Simulation summary

Calculations on Ba4AgZn3 [Pmm2] with DFT-PBEsol (remark: doubtful: it relaxed to a cell whose proportions differ from the given one's by over 8%) yield a density of states within about 0.4 eV of the Fermi level of 0.924 states/eV per atom.
Calculations on a neutral Bi vacancy (V_Bi) in Zr-Ga-Bi compound Zr6GaBi2 [P-62m] (supercell size: 27 atoms) with DFT (LDA) yield a density of states within about 0.4 eV of the Fermi level of 0.750 states/eV per atom.